{"compound": "MoSTe", "space_group": "P-3m1, No. 164", "system": "neutral vacant sulfur site (Va(S)), biaxially strained by +3% in the (0001) plane (ordered-cell indices), supercell of 24 atoms", "method": "rev-vdW-DF2", "average nearest-neighbor outward relaxation at the defect site [Å]": 0.009, "maximum atomic displacement in the host lattice [Å]": 0.122}
{"compound": "YIn2GaO6", "space_group": "R3, No. 146", "system": "neutral gallium antisite on the yttrium site (Ga(Y)), 40-atom simulation cell", "method": "DFT-PBE", "average nearest-neighbor outward relaxation at the defect site [Å]": -0.166, "maximum atomic displacement in the host lattice [Å]": 0.237}